DFT results

Compound  Symmetry  Functional  Remark  Result
La2Ag2SiSn  P3m1  optB88-vdW  -  calculated Eg 0.0 eV
NbOsAs  F4̄3m, #216  PET-OMat-S (machine-learned potential)  without LO-TO splitting  highest-frequency Γ mode without LO–TO splitting 217 1/cm
Mg3CdSTe3  R3m  r2SCAN  -  wavenumber of the lowest-lying optical phonon at the Brillouin zone centre (negative if imaginary) 51.05 1/cm; mean clamped-ion dielectric constant 5.261; long-wavelength index of refraction (isotropic average) 2.294; ne − no -0.046
TiAuAl₂  P4/mmm, #123  MACE-MPA-0 (machine-learned potential)  -  atomic volume 16 Å³ per atom